Simulation summary

At the r²SCAN level, the Ca–H complex (Ca_Al–H_i) in wurtzite aluminum nitride (#186) (charge 0, Cs symmetry, local vibrational mode: the highest of 3, mainly a stretch of N-H) shows a change in harmonic wavenumber upon deuteration at the defect's H site of -912.7 cm-1, a harmonic frequency ratio r = ω(H)/ω(D) for deuterium substitution of the defect's hydrogen of 1.371 and a ν_harm(¹⁵N) − ν_harm(¹⁴N) for substitution of one N at a distance of 1.02 Å from the defect H of -6.9 cm-1.
According to r2SCAN with HSE06 band edges, interstitial Fe in ordered ZnSe0.25S0.75 (#215) (an ordered alloy) (remark: a lower state may be missing; less sure for a partly filled d or f shell; a charge may not be stable; an unsure finite-size correction; the host's gap may be too narrow) has a (2+/3+) level relative to the valence band maximum of 0.11 eV and a (2+/3+) level's depth below the conduction band minimum of 2.92 eV.
According to ωB97X-D3(BJ), the transition state of the gas-phase abstraction In(CH3)3 + O → In(CH2)(CH3)2 + OH (triplet path) has an imag. freq. (abs. value) of 1526 cm-1, an internuclear distance R(In–O) of the additional bond between the two reactant fragments of 2.09 Å, a Mayer bond order for the additional inter-reactant In-O bond of 0.74, an internuclear distance R(C–O) of the additional bond between the two reactant fragments of 2.38 Å, a Mayer bond order for the additional inter-reactant C-O bond of 0.15 and a total Hirshfeld charge of the reactant 1 fragment of 0.37 e.
At the ωB97M-V/SMD//B3LYP-D4 level, Ti–O bond cleavage in Ti(OH)F2-OTi(OH)3 (a cluster model of TiO2) by H2O2 in aqueous solution with the reagent's O–O bond left intact (3 further explicit waters, etchant at 1 mol/L, a path on which the metal first binds the new group) (remark: this method missed its lab check; the change with temperature is unreliable; the metal has fewer neighbors than in many solids, so may react far more easily than its film; the metal may hold too few waters; ωB97M-V's barriers on metals are below measured ones; forms with a further bridge, which can be much lower, were left out) shows a Gibbs free energy barrier at 80 °C (largest rise from the reactants or any preceding minimum) of 38.1 kJ/mol and a log10 of the per-bond transition state theory rate in s⁻¹ at 80 °C in 1 M etchant of 7.2.
According to r2SCAN+rVV10, the band of the wag of CH2 bonded to C and N (mixed with the umbrella of CH3 bonded to C; 2 modes per cell) at the reacting site after the step O-H* + SiMe3(NEt2) → O-SiMe2(NEt2)* + CH4 on amorphous SiO2 with a surface OH density of 4.1 nm⁻² (1.5 nm² cell) (remark: such values missed their lab check in r2SCAN+rVV10; one small patch, and a learned potential made the glass; the product may have lower forms) has a min. harmonic freq. in the band of 1375 cm-1 and a ν̃_harm of the band's highest-wavenumber component of 1401 cm-1.
At the r²SCAN level, an O atom (neighbours Ga at 1.83 Å (which has 4 O), Ga at 1.93 Å (5 O), Ga at 1.97 Å (4 O); 3.03 Å from the defect) at an O vacancy (charge 0; the missing O was bonded to 3 Ga; nearest metals Ga at 1.4 Å, Ga at 1.7 Å, Ga at 2.3 Å, Ga at 3.3 Å and Ga at 3.4 Å) in am-Ga2O3 (remark: not checked against measurements; a learned potential made the glass; includes a lasting rearrangement of the glass; with the core hole its sign may differ) shows an initial-state contribution to the O 1s binding energy shift from the average over O atoms in the defect-free film of -0.46 eV and an O 1s BE shift (initial state only, same atom, defective minus pristine) of -0.94 eV.
At the r2SCAN+rVV10 level, a single NO molecule on a free-standing h-BN monolayer containing a ten-atom hole of two fused rings, with one H on each of its 8 rim atoms (the relaxed defect's two sides differ, and one is called the upper, at the transition state for passing through) (remark: within the noise) shows an adsorbate harmonic frequency with the sheet frozen (4th highest mode) of 90 cm-1, an adsorbate harmonic frequency with the sheet frozen (5th highest mode) of 50 cm-1 and an imaginary frequency νi of the reaction-coordinate mode (fixed membrane) of 72 cm-1.
At the r2SCAN+rVV10//rev-vdW-DF2 level, the reaction MoCl4* → MoCl3* + Cl* on Si-terminated tetragonal MoSi2(112) precovered with 5.6 I per nm² (1.24 nm² cell) (remark: the same calculation in rev-vdW-DF2 missed its lab check on clean surfaces' barriers; the barrier may be too high, as the path starts above the reactants' lowest state; the saddle has no imaginary mode on a rigid slab; the surface itself rearranges; the layer rearranges into a higher form than its reference, and a lower one may exist; the search may have missed a lower arrangement of the layer) shows an Ea,app (from the gas-phase reactant) of 0.14 eV and a change in transition-state energy from the clean surface, with both energies relative to the gas of 2.83 eV.
According to LDA, h-BN-like Zn0.67Mg0.33O with 12.5% In and 6.25% compensating vacancies on the cation sublattice, constrained to be planar (stress-free, one quasi-random Zn23Mg16In6O48 cell) (remark: not checked against measurements) has an a-axis length of 3.457 Å and a unit-cell dimension along the c axis of 4.337 Å.
At the G0W0@ωB97X-D3(BJ)//ωB97X-D3(BJ) level, gaseous SeO2Br2 (name: dibromodioxoselenium) shows an ionisation energy of occupied level 7, counted from the highest, degenerate levels grouped of 12.8 eV, an ionisation energy of occupied level 8, counted from the highest, degenerate levels grouped of 15.7 eV, an ionisation energy of occupied level 9, counted from the highest, degenerate levels grouped of 16.3 eV and an ionisation energy of occupied level 10, counted from the highest, degenerate levels grouped of 16.6 eV.
At the ωB97M-V//r2SCAN+rVV10 level, the reaction Ga(NMe2)2* + F* + HNMe2(g) → Ga(NMe2)3* + HF(g) at a top Ga atom (originally bonded to 3 N and 3 F) on GaN(0001) at θ(F) = 0.75 ML with respect to top-layer Ga (1.40 nm² cell) (remark: not checked against measurements; a state may be metastable; includes a rearrangement of the surface; the polar slab has an unscreened field) shows a reaction energy of ligand uptake of 1.63 eV.
According to r²SCAN, an O atom (bonded to 1 Ga and 2 Zn; 3.66 Å from the defect) at an O vacancy (charge 0; the missing O was bonded to 1 Ga and 3 Zn; nearest metals Zn at 1.5 Å, Ga at 1.7 Å, Zn at 2.2 Å, Zn at 2.2 Å and Zn at 3.3 Å) in amorphous gallium-zinc oxide (1:2 Ga:Zn) (remark: not checked against measurements; a learned potential made the glass; with the core hole its sign may differ) has an initial-state contribution to the O 1s binding energy shift from the average over O atoms in the defect-free film of -0.29 eV and an O 1s BE shift (initial state only, same atom, defective minus pristine) of 0.12 eV.
According to HSE06, O-site C in magnesium oxide (#225) (net spin 2 μB at charge +2 and 3 μB at charge +1) (remark: one charge is never the lowest (negative U); the carrier changes its orbital on the way; one vibration describes it poorly; from an extrapolated curve; such barriers missed their lab check, and real ones can be far lower) has a classical electron trapping barrier from configuration-coordinate potential energy curves, defect charge +2 before capture of 0.07 eV and a classical barrier for hole capture at charge state +1 (configuration-coordinate diagram) of 0.54 eV.
According to rev-vdW-DF2, a 5-atom Al cluster on monolayer 1T-SnS2 (lowest form found, unreacted with the surface) (remark: the same calculation in r2SCAN+rVV10 missed its lab check; the intact adatom is only metastable; a larger cell may hold a lower, longer shape; rests on an intact structure that is metastable against reacting with the surface) has an average adatom–adatom binding energy per atom of the cluster, isolated-adatom reference (positive = attractive) of 0.13 eV and an E_(N−1) + E1 − EN (adsorbed clusters and isolated adatom) of -0.86 eV.
According to HSE06, Tc on Cd's site in zinc-blende CdTe (F-43m) (net spin 4 μB at charge +1 and 5 μB at charge 0) (remark: the spin is unsure) has a configuration-coordinate difference ΔQ between the q = +1 and q = 0 equilibrium geometries of 6.41 amu^½ Å and a largest shift in atomic position between the relaxed +1 and 0 charge states of 0.18 Å.
According to r²SCAN, Si grain-boundary diffusion in fcc Ir along the Σ5 (210)[001] symmetric tilt boundary (remark: this method missed its lab check) has a [001] diffusion activation energy, migration plus any defect formation of 2.28 eV, a [1-20] diffusion activation energy, migration plus any defect formation of 2.65 eV, a minimum activation energy over directions, referenced to bulk diffusion of -0.93 eV and a segregation-corrected activation energy difference, Qgb + E_seg − Q_bulk (easiest direction) of -2.21 eV.
According to binary-encounter-Bethe (BEB) theory on G0W0 levels//ωB97X-D3(BJ), gaseous SeCl (name: selenium monochloride) (remark: not checked against measurements) has an electron kinetic energy at the ionisation cross-section peak (E_peak) of 62 eV.
According to ωB97M-V with measured sublimation enthalpies and rev-vdW-DF2's formation energy of the solid, the reaction 13 Al(CH3CH(CH2)CH3)3(g) + 9 Cu(P(CH3)3)Cp(g) → Cu9Al4(s) + 9 Al(CH3CH(CH2)CH3)2Cp(g) + 21 CH3C(CH2)CH3(g) + 9 P(CH3)3(g) + 21/2 H2(g) (remark: this method missed its lab check) has a heat of reaction at 298 K (ΔH) of 6.15 eV.
According to ωB97M-V//ωB97X-D3(BJ), the gas-phase dissociative ionization e⁻ + Pt(OH)(Me-amd) → Pt(Me-amd)⁺ + OH + 2 e⁻ (Me-amd: N,N'-dimethylacetamidinato) (remark: not checked against measurements) has a thermochemical reaction threshold ΔE(0 K) of 10.34 eV.
At the r²SCAN level, Cu hopping between interstitial positions in tantalum nitride (#189) shows a QB(Cu, TS) from Bader charge analysis of -0.06 e, a local magnetic moment on Cu in the transition state of 0 Bohr magnetons, a transition-state relaxation volume of 15.0 Å^3, a nearest copper-nitrogen distance at the transition state of 1.78 Å and a nearest copper-tantalum distance at the transition state of 2.12 Å.
According to LDA on r2SCAN+rVV10 geometries, FE Hf0.5Zr0.5O2(111) (Pca2_1) between (111)-oriented iridium plates with no voltage across them (6 cation planes thick, ordered alloy, fcc Ir strained to fit the film, abrupt single-domain model, polarization counted from cubic fluorite, with 1/2 O removed and 1/2 F added for each outermost cation at its top interface, polarized away from the top interface) (remark: not checked against measurements; includes any change in the interface's reconstruction) has an energy change from the stoichiometric interface (relative to O2 and F2 at 0 K, uncorrected) of -0.38 eV per O replaced.
According to r²SCAN, polar o-ZrO2 with 12.5% of the cations replaced by Tb and 3.12% of the O sites left vacant as compensation (stress-free, one quasi-random Zr28Tb4O62 cell, single domain, axis 1 the long one and 3 along the polarization as counted from fluorite) (remark: not checked against measurements; a more distorted form of the stress-free polar phase is lower) has a piezoelectric strain constant d33 of -1.4 pm/V, a piezoelectric strain constant d31 of -0.2 pm/V, a piezoelectric strain constant d32 of -2.7 pm/V, a piezoelectric strain constant d15 of -0.3 pm/V, a piezoelectric strain constant d24 of 11.6 pm/V and a piezoelectric strain coefficient d33,f of a laterally clamped film, along c of -2.42 pm/V.
According to PBEsol on HSE06 geometries, interstitial H (charge -1; 1.0 Å into the Si from the interface; nearest its centre are H at 0.0 Å, Si at 1.5 Å and N at 2.2 Å) in a stack of Si3N4 on Si(001) (remark: atoms' shifts narrowly missed their lab check; one small model of the interface) has an initial-state contribution to the defect-induced Si 2p binding-energy shift of an atom 2.9 Å from the defect's center of -0.26 eV, an initial-state contribution to the defect-induced Si 2p binding-energy shift of an atom 3.0 Å from the defect's center of -0.04 eV, a change in Si 2p binding energy on introducing the defect (initial-state model, single atom, lower in value of 2 kinds of site 3.1 Å from the defect centre) of -0.21 eV, a defect-induced Si 2p XPS binding energy shift in the initial-state approximation for the one atom of the higher-valued of 2 types located 3.1 Å from the center of the defect of 0.05 eV, an initial-state contribution to the defect-induced Si 2p binding-energy shift of an atom 3.2 Å from the defect's center of -0.18 eV and an initial-state contribution to the defect-induced Si 2p binding-energy shift of an atom 3.3 Å from the defect's center of -0.23 eV.
At the HISS level, a Si vacancy near the interface of a HfO2/SiO2 stack on Si(110) (6.5 Å into the Si from interface 1, the upper (110) face of Si against SiO2, at a site bonded to 4 Si, Fermi level at the VBM of Si, against Si) (remark: one site in one model; a nearby site is lower; a lower state of another sort isn't counted; not checked against measurements) shows a formation energy of the +2 charge state of 3.85 eV, a formation energy of the +1 charge state of 3.72 eV and a formation energy of the -1 charge state of 5.06 eV.
According to HISS, Ge on Si's site next to interstitial Si in diamond cubic Si (Fd-3m) (net spin 1 μB at charge +1 and 0 μB at charge 0, in a metastable form at charge 0) (remark: one charge is never the lowest (negative U); it has rearranged away from the named sites; this method missed its lab check) has a (0/+) level relative to the valence band maximum of 0.94 eV and a (0/+) level's depth below the conduction band minimum of 0.48 eV.
According to r²SCAN, a Ga atom (bonded to 4 O at 1.82 to 1.87 Å) (the 3rd highest in coupling of 3 such) in amorphous indium-gallium oxide (1:5 In:Ga) (defect-free, quenched sample 4) (remark: such values missed their lab check; a learned potential made the glass; the sign means little, as η is near 1) has a ⁷¹Ga C_Q of -12.3 MHz and an asymmetry ηQ of the quadrupole coupling tensor of 0.92.
At the r2SCAN+rVV10 level, one CO2 molecule in borosilicate glass with an atomic ratio B:Si = 4:15 (modeled as Si30B8O72) (at one cell's lowest site, centred 2.85 Å from the nearest atom of the undisturbed glass, closest contact C to O 2.86 Å, at rest) (remark: the glass is a bond-switching model) shows a highest harmonic frequency from the guest-only partial Hessian of 2410 cm-1, a 2nd highest guest harmonic frequency in the frozen-host approximation of 1350 cm-1, a guest harm. vib. freq. (3rd highest, glass fixed) of 640 cm-1, a 4th highest harmonic frequency of the guest (host atoms fixed) of 630 cm-1, a 5th highest harmonic frequency of the guest (host atoms fixed) of 150 cm-1 and a 6th highest harmonic frequency of the guest (host atoms fixed) of 80 cm-1.
At the ωB97M-V/C-PCM//B3LYP-D4 level, the aqueous cleavage of the Si-Si bond of Si(OH)3-SiH2SiH3 (a cluster model of silicon) by OH⁻ (3 further explicit waters, etchant at 1 mol/L, associative path) (remark: this method missed its lab check) shows a Gibbs free energy barrier at 25 °C (largest rise from the reactants or any preceding minimum) of 45.9 kJ/mol and a log10 of the per-bond transition state theory rate in s⁻¹ at 25 °C in 1 M etchant of 4.8.
At the rev-vdW-DF2 level, the reaction Al(CH3CH(CH2)CH3)(Me-amd)* → Al(CH3CH(CH2)CH3)* + Me-amd* on Al-terminated NiAl(100) (Me-amd: N,N'-dimethylacetamidinate) (remark: this method puts whole depositions too far uphill) shows a reaction energy E_rxn, non-interacting separate adsorbates of -0.15 eV.
According to PBEsol, the solute element Pd at the (111)-oriented free surface of copper (#225) (unreconstructed, with the B step (close-packed, with a triangular microfacet), on the vicinal (332) surface with terraces 11.7 Å wide, one Pd per 7.6 Å of step) (remark: the same calculation in r2SCAN+rVV10 missed its lab check; the binding is too near zero to tell its sign) has an energy gain on moving from the preferred terrace site to the preferred step site (positive if more stable at the step) of -0.02 eV, a change in step energy per unit length on moving Pd from the terrace to the step of 3 meV/Å, a base-10 logarithm of the occupation of the most favourable step site relative to the most favourable terrace site (dilute Boltzmann approximation, 25 °C) of -0.4, a base-10 logarithm of the occupation of the most favourable step site relative to the most favourable terrace site (dilute Boltzmann approximation, 200 °C) of -0.2 and a base-10 logarithm of the occupation of the most favourable step site relative to the most favourable terrace site (dilute Boltzmann approximation, 400 °C) of -0.2.
At the HSE06 level, Si-site vanadium adjacent to interstitial H in 4H-silicon carbide (#186) (on the quasi-cubic site of Si, net spin 0 μB at charge +2 and 1 μB at charge +1) shows a configuration-coordinate difference ΔQ between the q = +2 and q = +1 equilibrium geometries of 1.44 amu^½ Å and a largest shift in atomic position between the relaxed +2 and +1 charge states of 0.32 Å.
According to ωB97M-V//ωB97X-D3(BJ), the gas-phase dissociation TiF(NMe2)⁺ → TiF + NMe2⁺ (rearranged) (remark: not checked against measurements) has a D(0 K) of 2.70 eV.